DFT results

- monoclinic Cu4ClI3 (Cm), at 2 GPa: GFN1-xTB (tight binding) calculated min. direct gap 2.244 eV
- RbLuS2 (R-3m), on the lattice of CsLuS2: HSE06@PBE calculated min. direct gap 3.582 eV
- Sn2STe, two-dimensional (2D) nanosheet: HSE06@PBE calculated min. direct gap 0.892 eV
- Pb3HfTi2O9 (Pm): HSE06 calculated min. direct gap 3.475 eV
- tetragonal indium(II) sulfide (I4/mcm), +0.75% uniaxial strain along [001]: PBE calculated min. direct gap 0.316 eV [experiment: unstrained InS (β, orthorhombic): smallest direct gap = 2.58 eV]
- tungstenite (tungsten(IV) sulfide) (P6_3/mmc), -1.5% uniaxial strain along [11-20]: HSE06@PBE calculated min. direct gap 2.369 eV [experiment: unstrained WS2 (P63/mmc): smallest direct gap = 2.0 eV (300 K, A exciton transition energy, exciton binding not added)]
- HfSeO, two-dimensional (2D) nanosheet: rSCAN calculated min. direct gap 2.051 eV
- orthorhombic scandium orthotantalate (Pnc2), +0.8% uniaxial strain along [001]: r2SCAN calculated min. direct gap 4.155 eV
- BaSrZrPbO6 (Pmmm), on the lattice of BaSrZrTiO6: HSE03 calculated min. direct gap 4.487 eV
- trigonal MgZnSSe (P3m1), at 6 GPa: HSE06@PBE calculated min. direct gap 3.303 eV
- trigonal Pb2Hg2S3Se (P3m1), at 3 GPa: HSE06@PBE (remark: doubtful: the step to a band edge, which was taken from another method's bands, may not hold here) calculated min. direct gap 1.130 eV
- TaRuCN (R3m), on the lattice of TaTiCN: PBEsol calculated min. direct gap 0.608 eV